| crystal | theory | remark | result |
|---|---|---|---|
| hcp Hf (30-31)[1-210] symmetric tilt boundary | LAK + Landauer transport | the same calculation in r2SCAN missed its lab check | specific resistance 3.10 fΩ m²; mean electron reflection probability 61.0 %; Landauer conductance per area 0.1968 ×10¹⁵ S/m² |
| the Σ5 (670)/(9-20)[001] asymmetric tilt grain boundary in fcc Rh | PBEsol + Landauer transport | the same calculation in r2SCAN missed its lab check | specific resistance 0.456 fΩ m²; mean electron reflection probability (incident from the (670) grain) 51.0 %; mean electron reflection probability (incident from the (9-20) grain) 52.0 %; Landauer conductance per area 1.129 ×10¹⁵ S/m² |
| the (33-64) twin boundary in WC-type TaN | r2SCAN + Landauer transport | this method missed its lab check on pure metals' clean boundaries; a lower structure may exist; sensitive to the cell, as the crystal has few channels | specific resistance 107 fΩ m²; mean electron reflection probability 77.3 %; Landauer conductance per area 0.007229 ×10¹⁵ S/m² |
| Σ59 (7-13)[11-2] symmetric tilt grain boundary in bcc W | LAK + Landauer transport | the same calculation in r2SCAN missed its lab check | specific resistance 1.50 fΩ m²; mean electron reflection probability 53.1 %; Landauer conductance per area 0.3533 ×10¹⁵ S/m² |